thiophene adsorbed on a free monolayer of MoS2, molecular adsorption, coverage 0.72 nm⁻²; r²SCAN+rVV10 (remark: not checked against measurements); adsorption energy (negative if bound): -0.46 eV
β-Si3N4 (0001) surface without adsorbates, C atom (in CH3; bonded to 3 H, and to Si of the surface; one of 3 alike) of reacted GaMe3 (split into Ga (on N) and 3 × CH3 (on Si)), surface coverage 0.67 nm⁻²; r²SCAN ΔSCF on r²SCAN+rVV10 geometries (remark: not checked against measurements; the surface is metastable, as it has a lower form; other products may be lower); core-level C 1s binding-energy shift (relative to C bonded to 3 H and Ga in gaseous GaMe3): -0.15 eV; initial-state part of the C 1s shift (relative to C bonded to 3 H and Ga in gaseous GaMe3): 0.91 eV; final-state (screening) part of the C 1s shift (relative to C bonded to 3 H and Ga in gaseous GaMe3): -1.06 eV
gas-phase dissociative electron attachment e⁻ + nPrOH → C2H5⁻ + CH2OH, parent molecule: 1-propanol; ωB97M-V//ωB97X-D3(BJ) (remark: not checked against measurements); thermochemical threshold energy at 0 K: 3.85 eV
CH3C(O)CC(CH3)O + O → CH3C(O)CC(CH2)O + OH reaction with all species adsorbed on Mo(110); RPBE//rev-vdW-DF2 (remark: not checked against measurements); reaction energy (each species adsorbed separately): 1.11 eV
3-atom molybdenum nucleus on the surface of monolayer MoTe2, lowest-energy flat-lying configuration; r²SCAN+rVV10 (remark: the flat form isn't level); shortest Mo-Mo distance within the cluster: 2.08 Å; shortest distance to a surface Te atom: 2.61 Å; net Bader charge on the cluster: 0.67 e; net Hirshfeld spin moment on the cluster: 1.4 μB; adhesion energy against the free cluster frozen in this shape (positive if bound): 3.16 eV
gas-phase electron-impact dissociative ionization Cu(NH2) + e⁻ → Cu⁺ + NH2 + 2e⁻; CCSD(T)//ωB97X-D3(BJ) (remark: not checked against measurements); thermochemical threshold energy at 0 K: 10.39 eV
monoclinic (P21/c) Hf0.5Zr0.5O2 with Mg on 6.25% of the cation sites and compensating vacancies on 3.12% of the O sites, clamped to the polar phase's (001) plane at +2% biaxial strain, in its own lowest orientation, one quasi-random Hf15Zr15Mg2O62 cell; r²SCAN+rVV10; effective coordination number of Mg: 5.7; mean bond length of Mg: 2.109 Å; effective coordination number of Hf: 6.6; mean bond length of Hf: 2.121 Å; effective coordination number of Zr: 6.5; mean bond length of Zr: 2.133 Å
the aqueous half-reaction [VO2Cl(H2O)3] + e⁻ ⇌ [VOCl(OH)2(H2O)]⁻ + H2O; PBE0-D3(BJ)/SMD//B3LYP-D4 with no outer waters and a literature proton hydration energy (remark: the same calculation in ωB97M-V/SMD missed its lab check; the method's mean absolute error on like measurements is 0.38 V); standard reduction potential vs SHE: 0.79 V
Si27C18O45H54 model of organosilicate glass (SiCOH) with a methyl-to-silicon ratio of 2:3, reaction Si-O + H2S → Si-SH + H-O of one molecule with one Si-O bond, for a single site chosen for its low-energy product, bond length 1.64 Å, the Si under attack bound to 3 O and 1 C and the departing O to 2 Si at 134° to that bond; r²SCAN+rVV10 (remark: the glass is a bond-switching model; rough, as the saddle's unstable mode wasn't resolved; includes a lasting rearrangement of the glass); zero-point correction to the transition-state energy (relative to the free gas and the empty glass): 0.04 eV
monoclinic HfO2 (P2_1/c), point defect La_Hf, charge 0, spin 1/2, about C1 symmetry, nucleus: O with 3 Hf at 2.05 to 2.14 Å, 4.93 Å from the atom with the most spin; r²SCAN on HSE06 geometries; quadrupole coupling eQVzz/h of ¹⁷O: 0.59 MHz; net spin on the atom (in its Voronoi cell): 0.019 electrons
Si-doped polar orthorhombic (Pca2_1) HfO2 with Si on 3.12% of the cation sites and uncompensated vacancies on 3.12% of the O sites, stress-free, single Hf31SiO62 special quasirandom structure, collective polarization reversal through the nonpolar tetragonal intermediate; HSE06 on r²SCAN+rVV10 geometries (remark: the tetragonal structure is distorted); theoretical band gap (at the transition state): 2.27 eV
AlN(0001) slab with a mixed top termination of 75% Al–NH2 and 25% Al–NH3, Cl atom (bonded to Al of the surface; accepting 4 H bonds from N) of reacted Si2Cl6 (split into Cl5H2NSi2 (with NH2 from the slab, with no bond to the surface) and Cl (on Al)), surface coverage 1.00 nm⁻²; PBEsol ΔSCF on r²SCAN+rVV10 geometries (remark: its lab check passed, but had no case like this; the slab has an unscreened polarization field; the slab's own field lowers the top's lines by roughly 0.55 eV against the substrate's; other products may be lower); core-level Cl 2p3/2 binding energy (from the vacuum level of the adsorbate-free surface, calibrated to one measured line): 202.97 eV